Computed values

Au2CuIn4 (space group C2/m), P = 1 GPa / vdW-DF2 / density of states within about 0.2 eV of the Fermi level: 0.387 states/eV per atom
Ti6ZnBi2 (space group P-62m) / SOGGA11 / computed band gap: 0.00 eV
ScCo2Ga4 (space group R-3m) / DFT (r2SCAN) / formation energy: -0.33 eV per atom
MnFe4Pt3Pd4 (space group Pmmm) / rMS-RPBEl (remark: not the ground state) / net magnetic moment: 1.61 μB per atom
La6FeCoSn2 (space group I4mm) / DFT (r2SCAN) (remark: doubtful: it includes the strain energy of another functional's geometry) / formation energy: -0.42 eV per atom
RhCo4Ga5 (space group P4/mmm), uniaxial [001] strain of +1% / DFT (r2SCAN) (remark: doubtful) / energy relative to the unstrained cell: 0.338 meV/atom / uniaxial stress, positive in tension: 0.959 GPa
wurtzite manganous sulfide, P = 6 GPa / HSE12s (remark: not the ground state) / computed band gap: 0.00 eV
TaCu (space group Cmcm) / DFT (PBEsol) / formation energy: 0.10 eV per atom
Ti3Nb2V2N7 (space group R3m), +2.25% biaxial strain in the (0001) plane / DFT (PBEsol) / volume: 9.6 Å³ per atom
Nb3SnO6 (space group P6322) / DFT (PBEsol) / volume: 13.9 Å³ per atom
Cs2Eu2PAs (space group P4mm) / MACE-MPA-0 (machine-learned potential) / volume: 38.5 Å³ per atom
Lu4Co2NiZn (space group R-3m), same cell size and shape as Sc4Co2NiZn / DFT (r2SCAN) / density of states within about 0.2 eV of the Fermi level: 0.617 states/eV per atom / shear modulus (Hill average): 60.73 GPa / Young's modulus (Hill average): 161.6 GPa / elastic constant C11: 244.1 GPa / elastic constant C12: 121.4 GPa / elastic constant C13: 111.4 GPa